Computed values

1. a-Al<sub>2</sub>O<sub>3</sub> (7.2 OH/nm²), C atom (in C16H41N4Ta; bonded to 2 H, N and C; one of 6 alike) of reacted Ta(NtBu)(NEt2)3 (turned into C16H41N4Ta (with H2 from the slab, on O)), adsorbed at an areal density of 0.45/nm²: r²SCAN ΔSCF on r²SCAN+rVV10 geometries (remark: not checked against measurements; one small patch, and a learned potential made the glass; the surface is metastable, as it has a lower form; other products may be lower) core-level C 1s binding-energy shift (relative to C bonded to 2 H, N and C in gaseous Ta(NtBu)(NEt2)3, a mean over 6 such atoms) -0.01 eV, initial-state part of the C 1s shift (relative to C bonded to 2 H, N and C in gaseous Ta(NtBu)(NEt2)3, a mean over 6 such atoms) 0.65 eV, final-state (screening) part of the C 1s shift (relative to C bonded to 2 H, N and C in gaseous Ta(NtBu)(NEt2)3, a mean over 6 such atoms) -0.66 eV
2. ordered Ga<sub>0.75</sub>Al<sub>0.25</sub>P (P-43m), point defect Pt<sub>Ga</sub>, atomically ordered alloy: HSE (remark: a charge may not be stable) lowest thermodynamically stable charge state -3 e
3. O dangling bond (backed by one Si) with added H near the interface of SiO2 on 3C-SiC(001), 3.6 Å into the a-SiO<sub>2</sub> from interface 1: r²SCAN (remark: one site in one model; shallow levels aren't counted; a lower structure may be missing) stable charge across the gap of 3C-SiC 0.00 e
4. α-cristobalite SiO<sub>2</sub>(101) at a hydroxyl coverage of 4.9 nm⁻² (one OH per silanol Si), reaction O-H* + Si(OMe)4 + MeNH2 → O-Si(OMe)3* + MeOH + MeNH2 (first ligand exchange), A<sub>cell</sub> = 1.63 nm²: r²SCAN+rVV10 zero-point energy correction to the activation barrier from the adsorbed state 0.01 eV, zero-point correction to E<sub>TS</sub> − E(separated reactants) 0.09 eV, zero-point correction to the co-adsorption energy of both molecules before reaction 0.08 eV, ΔZPVE from isolated reactants to isolated products -0.03 eV
5. hexagonal cadmium(II) selenide, point defect Ar<sub>i</sub>, growth conditions chosen to minimise the dopant's formation energy, Ar chemical potential 0 eV referenced to the element: r²SCAN+rVV10 with HSE06 band edges (remark: a lower state may be missing; not checked against measurements) defect formation energy at the valence band maximum (q = 0) 1.66 eV, energy of defect formation with the Fermi level at the gap centre 1.66 eV
6. wurtzite aluminium nitride (P6<sub>3</sub>mc), V<sub>Al</sub>-Mg<sub>Al</sub> complex, charge -1, spin 3/2, about Cs symmetry, nucleus: Al with 4 N at 1.87 to 1.89 Å, 3.74 Å from the atom with the most spin, mean of 2 alike: PBEsol on HSE06 geometries ²⁷Al nuclear quadrupole coupling constant (NQCC) -3.53 MHz, local spin population from Voronoi analysis 0.002 electrons
7. titanium disilicide (TiSi<sub>2</sub>) (Cmcm), point defect In<sub>Ti</sub>: RPBE on r²SCAN geometries (remark: not checked against measurements) solution energy of In relative to bulk In and bulk Ti 5.53 eV
8. tantalum disilicide (TaSi<sub>2</sub>) (P6<sub>2</sub>22), N at a vacancy trap on the Ta sublattice, N coordination: 4 Si, incl. E<sub>f</sub>(V_Ta) vs. elemental Ta, N source: NH<sub>3</sub>, H<sub>2</sub> released: r²SCAN+rVV10 on rescaled r²SCAN geometries (remark: not checked against measurements) energy of solution ΔE<sub>sol</sub> (ZPE not included) 5.11 eV, energy of dissolution (r2SCAN ZPVE included) 4.68 eV
9. F-43m AlAs host with sulfur incorporated at 1.56% of the arsenic lattice positions (3.4×10²⁰ cm⁻³), neutral dopants in a periodic supercell, undoped r2SCAN lattice parameters, without SOC: LAK on r²SCAN geometries (remark: the same calculation in HSE06 missed its lab check) Fermi level position above the VBM 2.353 eV, optical effective mass of the conduction electrons 0.406 m_e, ħω_p 1.08 eV
10. a-InZnO (In:Zn = 5:1), O atom (bonded to 4 In; 2.67 Å from the defect) at an O vacancy (charge 0; the missing O was bonded to 4 In; nearest metals In at 1.9 Å, In at 1.9 Å, In at 2.3 Å, In at 2.4 Å and In at 3.8 Å): LAK on r²SCAN geometries (remark: such values missed their lab check; a learned potential made the glass; it may ionize in a larger cell) C_Q (e²qQ/h) of ¹⁷O -2.02 MHz
11. pre-reactive complex for the oxidative addition reaction Ru(CH<sub>2</sub>CHCH<sub>2</sub>)<sub>2</sub> + HI → RuH(CH<sub>2</sub>CHCH<sub>2</sub>)<sub>2</sub>I in the gas phase, multiplicity: singlet: PBE0-D3(BJ)//ωB97X-D3(BJ) (remark: not checked against measurements) H(298 K) − ΣH(free reactants, 298 K) -64.7 kJ mol⁻¹
12. CH<sub>3</sub>CH<sub>2</sub>O on Ir(111) in the presence of preadsorbed EtCp (1.9 ligands/nm²), slab cell with a surface area of 1.61 nm²: r²SCAN+rVV10//rev-vdW-DF2 (remark: the same calculation in rev-vdW-DF2 missed its lab check on clean surfaces; the clean surface's cell may differ in width) ΔΔE_ads vs. clean surface (positive = weaker binding) 0.09 eV
13. Pt(111), with a quarter layer of O in fcc hollows (2×2), surface O atom (bonded to Pt, and to C of the adsorbate; 0.9 Å above the adsorbate-free surface's top heavy atom) beside reacted acetic acid (split into C2H3O (on O and Pt) and OH (on Pt)), coverage 0.94 per nm²: RPBE ΔSCF on r²SCAN+rVV10 geometries (remark: other products may be lower) O 1s binding energy (referenced to the Fermi level, calibrated to one measured line) 530.83 eV
14. amorphous In-Zn oxide (In:Zn = 1:3), O atom (neighbours Zn at 1.95 Å (which has 4 O), Zn at 2.01 Å (4 O), Zn at 2.02 Å (4 O), In at 2.28 Å (6 O)), defect-free, quenched sample 5, 1 eV broadening, energy scale calibrated to ZnO's measured peak: r²SCAN with a full core hole (remark: not checked against measurements; a learned potential made the glass) O K-edge XANES peak height (absolute cross section, peak 1 of 3) 1.12 Mb, O K-edge XAS peak cross-section (peak 2 of 3) 0.66 Mb, O K-edge absorption cross section at the 3rd of 3 peaks 0.40 Mb
15. one additional H atom incorporated in an amorphous Ru<sub>80</sub>P<sub>20</sub> matrix, without zero-point correction, top of the lowest-barrier long-range migration path in one cell, ruthenium neighbors at 1.70, 1.72 and 1.82 Å: PBEsol on rescaled r²SCAN geometries (remark: the same calculation in r2SCAN missed its lab check on diffusion barriers; for H in metallic glasses such barriers are mostly above the measured ones; a learned potential made the glass) activation energy of permeability (per atom, from H<sub>2</sub> gas) 0.46 eV, diffusion barrier 0.75 eV
16. a single V adatom on Pd(100): transition-state theory on PBEsol (remark: the same calculation in r2SCAN+rVV10 missed its lab check on barriers; the adatom is metastable, as it's lower once it enters or rearranges the surface) site-to-site jump frequency per path along the easiest direction at 25 °C 5.5e-15 s⁻¹, site-to-site jump frequency per path along the easiest direction at 100 °C 1.5e-09 s⁻¹, site-to-site jump frequency per path along the easiest direction at 250 °C 0.0024 s⁻¹, site-to-site jump frequency per path along the easiest direction at 400 °C 6.6 s⁻¹
17. clean CaO(100), reaction Ca(tfac)2* + 2 H* (on O) → Ca vacancy holding 2 H + Ca(tfac)2(g) (tfac = trifluoroacetylacetonate) at a top Ca atom (originally bonded to 5 O), 1.37 nm² slab cell: rev-vdW-DF2//r²SCAN+rVV10 (remark: not checked against measurements) E<sub>des</sub> of the etch product 3.82 eV
18. amorphous In-Ga-Zn oxide (In:Ga:Zn = 1:1:4), O atom (neighbours Zn at 1.88 Å (which has 3 O), Zn at 1.99 Å (4 O), In at 2.22 Å (5 O), In at 2.39 Å (6 O); 2.98 Å from the defect) at an O vacancy (charge +2; the missing O was bonded to 1 Ga and 2 Zn; nearest metals Zn at 2.1 Å, Zn at 2.3 Å, Ga at 2.9 Å, Zn at 3.1 Å and Zn at 3.2 Å), 1 eV broadening, energy scale calibrated to ZnO's measured peak: r²SCAN with half a core hole (remark: such values missed their lab check; a learned potential made the glass) E<sub>onset</sub> (O K-edge, σ = 0.25 Mb) 531.56 eV, O K-edge absorption centroid position in the 528–548 eV window 538.26 eV, X-ray absorption peak energy E<sub>p</sub> (O K edge, 1st of 3 peaks) 533.6 eV, O K-edge photoabsorption peak location (no. 2 of 3) 537.5 eV, energy of the 3rd of 3 absorption maxima at the oxygen K edge 544.6 eV
19. bare Ta(110) slab, F atom (bonded to 3 Ta of the surface) of reacted SiF4 (split into F3Si (on Ta) and F (on Ta)), adsorbed at an areal density of 0.81/nm²: r²SCAN ΔSCF on r²SCAN+rVV10 geometries (remark: its lab check passed, but had no case like this; other products may be lower) F 1s binding energy (referenced to the Fermi level, calibrated to one measured line) 685.39 eV
20. bare Cu(111) slab, C atom (bonded to H and 2 C; one of 5 alike) of intact adsorbed PhSH, adsorbed at an areal density of 1.14/nm²: PBEsol ΔSCF on r²SCAN+rVV10 geometries (remark: not checked against measurements) core-level C 1s binding-energy shift (relative to C bonded to H and 2 C in gaseous PhSH, a mean over 5 such atoms, after adding the adsorbate-free surface's work function) -0.89 eV
21. transition state of the gas-phase abstraction Cu(dmap)2 + H → Cu(CH3N(CH3)CH2C(CH3)O)(dmap) + H2, singlet path; dmap: 1-dimethylamino-2-propoxide: ωB97X-D3(BJ) (remark: spin-contaminated) modulus of the imaginary frequency ω‡ 426 1/cm, net Hirshfeld charge on the first reactant moiety 0.03 e, absolute value of the total spin population summed over the first reactant's atoms 0.72
22. reaction Al(iPr-amd)Cl* → AlCl* + iPr-amd* on Al-terminated NiAl(100), iPr-amd: N,N'-diisopropylacetamidinate: harmonic transition-state theory on rev-vdW-DF2 (remark: this method missed its lab check on barriers; DFT didn't follow the whole path) log10 of the forward rate constant in s⁻¹ at 200 °C 2.9, log10 of the forward rate constant in s⁻¹ at 300 °C 4.7, log10 of the forward rate constant in s⁻¹ at 400 °C 6.0, log10 of the reverse rate coefficient in s⁻¹ per surface site at 300 °C, for unit coverages of the reacting species 0.5
23. fluorinated (001) surface of monoclinic HfO<sub>2</sub> with a bridging F coverage of 7.6 nm⁻², Cl atom (in Cl3Si; bonded to Si; one of 2 alike) of reacted SiCl4 (split into Cl3Si (on Hf and O) and Cl (on Hf)), adsorbed at an areal density of 0.95/nm²: r²SCAN on r²SCAN+rVV10 geometries (remark: one of several forms of this termination; the surface is metastable, as it has a lower form; other products may be lower) Bader atomic charge q(Cl) in the electronic ground state -0.71 e, net Bader charge of the core-ionized chlorine atom, core-hole charge included 0.04 e, Bader electron gain ΔN of the adsorbate in response to core ionization (overestimates the transferred charge) 0.15
24. [TiO(C<sub>2</sub>H<sub>5</sub>NO<sub>2</sub>)<sub>2</sub>(H<sub>2</sub>O)<sub>3</sub>]²⁺ dissolved in water, octahedral, singlet, ligand bound by 2 carboxyl O, protonated at amine N ×2; ligand, in any protonation state: glycinate: B3LYP-D4/C-PCM with 12 explicit outer waters average bond distance between Ti and the carboxyl O of the ligand 2.283 angstrom, average titanium–oxo bond length 1.631 angstrom, average Ti–O<sub>w</sub> bond distance 2.053 angstrom, H-bond count with outer waters (solute as donor) 7, number of H-bonds accepted by the solute from the outer waters 3